DFT results

[r2SCAN+rVV10] Ba2Sn3Sb6 (Pnma): bulk modulus = 34 GPa
[r2SCAN meta-GGA] Hf3P (P42/n): bulk modulus = 146 GPa
[r2SCAN+rVV10] BaBi2Rh (Cmcm): bulk modulus = 60 GPa
[r2SCAN meta-GGA] AlRh2Sc6 (Immm): bulk modulus = 83 GPa
[r2SCAN+U] O32Ti7V16W (I-42m): bulk modulus = 180 GPa
[r2SCAN meta-GGA] ScPt12B6 (Cmc21): bulk modulus = 215 GPa
[r2SCAN meta-GGA] WZn3 (Pm-3m): bulk modulus = 166 GPa
[r2SCAN meta-GGA] CaB2O4 (calcium metaborate) (P2_1/c): bulk modulus = 169 GPa